Compound & Symmetry & Method & Cell volume per atom [Å3/atom] \\
\hline
NbAuIn & P6$_3$/mmc, #194 & r²SCAN & 18.8 \\